Computed values

With RPBE, we obtain for Al migration along the hcp Ru (11-24)[1-100] symmetric tilt GB (remark: the same calculation in r2SCAN missed its lab check) a segregation energy from its most stable site in bulk Ru (negative if bound) of -0.50 eV.
With DFT (r2SCAN), we obtain for N diffusion along the coincidence interface of Ru(0001) with Ti(0001) (coincidence lattice with 16:13 surface cells, θ = 13.9°, ε(Ti) = 2.2%, 2.2%) (remark: this method missed its lab check; an idealized interface; the defect probably lies lower away from the interface) a segregation energy from its most stable site in bulk Ru (negative if bound) of -3.92 eV.